Computed values

scalar-relativistic CCSD(T) predicts that a free pair of neutral gallium and strontium atoms (classical trajectories on the repulsive branch of the lowest potential curve found, at the stated c.m. energy) (remark: not checked against measurements) has a transport cross section at 100 eV of 4.34 Å², a transport cross section at 300 eV of 2.58 Å², a transport cross section at 1000 eV of 1.41 Å² and a transport cross section at 3000 eV of 0.744 Å².
scalar-relativistic MP2 predicts that an isolated pair of neutral H and Pt atoms (lowest electronic state found, classical scattering by the repulsive part of the potential, by centre-of-mass energy) (remark: not checked against measurements) has a transport cross section at 100 eV of 1.16 Å², a transport cross section at 300 eV of 0.591 Å², a transport cross section at 1000 eV of 0.232 Å² and a transport cross section at 3000 eV of 0.0859 Å².
scalar-relativistic PBE0 gives an isolated pair of neutral F and Cd atoms (lowest electronic state found, classical scattering by the repulsive part of the potential, by centre-of-mass energy) (remark: not checked against measurements) a transport cross section at 100 eV of 3.11 Å², a transport cross section at 300 eV of 1.83 Å², a transport cross section at 1000 eV of 0.916 Å² and a transport cross section at 3000 eV of 0.425 Å².
scalar-relativistic PBE0 predicts that a free pair of neutral magnesium and antimony atoms (classical trajectories on the repulsive branch of the lowest potential curve found, at the stated c.m. energy) (remark: not checked against measurements; the basis may hold a barely bound electron too tightly) has a transport cross section at 3000 eV of 0.537 Å².